{"compound": "bare Ru(0001)", "system": "band of the skeletal bend at Ru bonded to C and 9 Ru (mixed with the skeletal bend at CH bonded to two C, Pt and Ru; skeletal bend at C bonded to three C and Pt; one mode per cell) at the reacting site after the step Pt(MeCp)Me3 → C9H15Pt* + H* (Pt(MeCp)Me3 dissociates at a C-H bond of the ring's methyl), 1.0 nm² cell", "method": "rev-vdW-DF2", "remark": "such values missed their lab check in r2SCAN+rVV10; the product may have lower forms", "harm. freq. [1/cm]": 607}
{"compound": "β-Si3N4(0001) functionalized with NH2 at 6.0/nm² and NH at 6.0/nm²", "system": "band of the scissor of NH2 bonded to Si (one mode per cell) at the reacting site before the step N-HfCl2(NH2)* + NH3 → N-HfCl(NH2)2* + HCl (earlier: HfCl4 binds at N-H and loses Cl as HCl, then NH3 replaces the grafted group's Cl with NH2, releasing HCl), 1.5 nm² cell", "method": "r²SCAN+rVV10", "remark": "such values missed their lab check in r2SCAN+rVV10", "harm. freq. [1/cm]": 1598, "harmonic wavenumber with deuterium substituted for hydrogen [1/cm]": 1185}
{"compound": "α-cristobalite SiO2(101) with 4.9 single silanols per nm²", "system": "band of the Si-O stretch of OH bonded to Hf and Si (one mode per cell) at the reacting site after the step O-HfCl3* + MeNH2 → O-HfCl2(NHMe)* + HCl (earlier: HfCl4 binds at O-H and loses Cl as HCl), 1.6 nm² cell", "method": "r²SCAN+rVV10", "remark": "such values missed their lab check in r2SCAN+rVV10; the product may have lower forms", "harm. freq. [1/cm]": 836}
{"compound": "tungstenite (tungsten disulfide)", "space_group": "No. 194", "system": "Mo replacing W neighboring a H interstitial defect, 2H polytype, at the measured lattice, charge 0, Cs symmetry, local vibrational mode: the highest of 4, mainly a stretch of S-H", "method": "r²SCAN", "remark": "rough, as the stretch pulls hard on its neighbours", "harm. freq. [1/cm]": 2026, "harmonic frequency with the defect's H replaced by D [1/cm]": 1450, "vibrational frequency in the harmonic approximation with one sulfur-32 atom 1.40 Å from the defect's hydrogen replaced by sulfur-34 [1/cm]": 2025}
{"compound": "clean (110) surface of molybdenum", "system": "band of the wag of CH2 bonded to C and Ru (the lower in wavenumber of 2 such; one mode per cell) at the reacting site after the step Ru(dmbd)(CO)3 → Ru(dmbd)(CO)2* + CO* (dmbd = 2,3-dimethylbutadiene), 1.1 nm² cell", "method": "GGA-PBEsol", "remark": "such values missed their lab check in r2SCAN+rVV10; the product may have lower forms", "harm. freq. [1/cm]": 867}
{"compound": "clean (111) surface of iridium", "system": "gain peak (mostly the rock of CH3 bonded to N; the higher in wavenumber of 2 such) in the infrared difference spectrum (after less before, reacting groups only, field normal to the surface, 20 cm-1 line width) of the step Ti(NMe2)4 → Ti(NMe2)3* + NMe2*, 1.0 nm² cell", "method": "r²SCAN+rVV10", "remark": "such values missed their lab check in r2SCAN+rVV10; the product may have lower forms", "harm. freq. [1/cm]": 1266}
{"compound": "H-terminated Si(100)-(2×1) (one H per dimer atom)", "system": "band of the symmetric N-C stretch of CH2 bonded to C and N (mixed with the antisymmetric Hf-N stretch of N bonded to two C and Hf; skeletal bend at N bonded to two C and Hf; the lower in wavenumber of 2 such; one mode per cell) at the reacting site after the step Si-H* + Hf(NEt2)4 → Si-Hf(NEt2)3* + HNEt2, 1.2 nm² cell", "method": "r²SCAN+rVV10", "remark": "the product may have lower forms", "harm. freq. [1/cm]": 568, "harmonic wavenumber with deuterium substituted for hydrogen [1/cm]": 500}
{"compound": "hydroxylated monoclinic HfO2(-111), with 2.3 terminal OH and 2.3 bridging OH per nm²", "system": "band of the bend of OH bonded to two Hf (the 3rd highest in wavenumber of 5 such; 2 modes per cell) at the reacting site before the step O-H* + RuCp2 → O-Ru(C5H5)* + CpH, 1.3 nm² cell", "method": "r²SCAN+rVV10", "remark": "such values missed their lab check in r2SCAN+rVV10", "intensity-weighted harmonic frequency ΣI_iω_i/ΣI_i [1/cm]": 832, "harmonic wavenumber with deuterium substituted for hydrogen [1/cm]": 625}
{"compound": "amorphous InGaZnO4 with 6.9 OH per nm²", "system": "band of the Ga-O stretch of OH bonded to Ga (the lower in wavenumber of 2 such; one mode per cell) at the reacting site after the step O-H* + O-AlMe2* → (O)2AlMe* + CH4 (earlier: AlMe3 monomer binds at O-H and loses Me as CH4), 1.2 nm² cell", "method": "r²SCAN+rVV10", "remark": "such values missed their lab check in r2SCAN+rVV10; one small patch, and a learned potential made the glass; noisy force constants; the product may have lower forms", "harm. freq. [1/cm]": 629, "harmonic wavenumber with deuterium substituted for hydrogen [1/cm]": 641}
{"compound": "4H-silicon carbide", "space_group": "No. 186", "system": "As replacing Si neighboring a C self-interstitial, 4H polytype, charge -1, C1 symmetry, local vibrational mode: the highest of 2, mainly a stretch of C-C", "method": "r²SCAN", "harm. freq. [1/cm]": 1346, "harmonic wavenumber ν̃ with the defect's carbon-12 atom replaced by carbon-13 [1/cm]": 1315, "harmonic LVM frequency ω with ¹³C instead of ¹²C at one neighbour 1.45 Å from the defect C atom [1/cm]": 1327}
{"compound": "wurtzite GaN", "space_group": "P63mc", "system": "Al on Ga's site next to Be on Ga's site, charge 0, Cs symmetry, local vibrational mode: the 2nd highest of 8", "method": "r²SCAN", "remark": "may lie within the host's longitudinal optical band", "harm. freq. [1/cm]": 751}
{"compound": "OH-terminated α-Al2O3(0001) with 15.3 bridging OH nm⁻²", "system": "band of the bend of OH bonded to two Al and Ru (mixed with the bend of OH bonded to two Al; the highest in wavenumber of 3 such; one mode per cell) at the reacting site after the step O-H* + Ru(EtCp)2 → O-Ru(EtCp)* + EtCpH, 1.4 nm² cell", "method": "GGA-PBEsol", "remark": "such values missed their lab check in r2SCAN+rVV10; the product may have lower forms", "harm. freq. [1/cm]": 1094}